Calculated properties

| compound | system | theory | r_Hf–I (bond cleaved in the reaction) [angstrom] | MBO of the Hf–I bond that breaks in the reaction | r_Ge–H (bond cleaved in the reaction) [angstrom] | MBO of the Ge–H bond that breaks in the reaction | distance between the Hf and H atoms that become bonded in the reaction [angstrom] | Mayer bond order of the new Hf–H bond made by the reaction |
|---|---|---|---|---|---|---|---|---|
| HfHI3···GeH3I product complex formed by gas-phase ligand exchange between HfI4 and GeH4 | multiplicity = 1 | ωB97X-D3(BJ) | 2.98 | 0.44 | 2.93 | 0.02 | 1.84 | 0.94 |